Computed values

Si7Ge9 (P3m1), +2.4% uniaxial strain along [0001]; GGA-PBEsol; lowest q = 0 optical phonon frequency ν_opt (minus sign if imaginary): 36.98 1/cm
O2SSeSnSr2 (Cm, monoclinic), (100) in-plane biaxial strain of -0.5%; r²SCAN; lowest q = 0 optical phonon frequency ν_opt (minus sign if imaginary): 84.58 1/cm; orientationally averaged electronic relative permittivity εr,∞: 4.964; orientationally averaged refractive index in the long-wavelength limit: 2.228